Simulation summary

K$_2$PdO$_3$ (C2/m) by SOGGA11 => electron band mass 3.34 m₀
MgPtO3 (Cmcm) by B3LYP => calculated energy gap 3.58 eV
Ba$_3$Mg$_2$As$_4$ (C2/m) by SOGGA => lowest ω$_{opt}$(Γ) (< 0 if imaginary) 55.97 cm-1
Ca$_4$Cu$_3$AuGa$_2$ (Cm), (001)-plane biaxial strain: +2% by r2SCAN => lowest ω$_{opt}$(Γ) (< 0 if imaginary) 57.97 cm-1
Al$_3$B$_3$As$_4$Sb$_2$ (P3m1) by WC => calculated energy gap 0.00 eV
Rb$_2$AuCl (Cmcm) by PBEsol => lowest ω$_{opt}$(Γ) (< 0 if imaginary) 23.48 cm-1
CsBi2F7 (Cmmm), +1.5% uniaxial strain along [001] by SOGGA => E(ε) − E(0) 1.415 meV per atom, uniaxial tensile stress (negative in compression) 1.957 GPa
Mo10AlSn (C2/m) by r2SCAN+D3(BJ)-ATM => density of states within about 0.4 eV of the Fermi energy 0.802 states/eV per atom
SnF$_3$ (C2/m) by HSE06+D3 => calculated energy gap 1.35 eV
Ba$_2$AlSi$_3$ (Imm2) by PET-OMat-S (machine-learned potential) => volume per atom 26.5 A^3/atom
OsHCl6 (C2/m), at 2 GPa by PBEsol => largest local spin magnetic moment μ$_{spin}$ 1.471 μB
CuGa$_3$P$_2$Te$_2$ (P$\bar{4}$m2) by SG4 => volume per atom 23.1 A^3/atom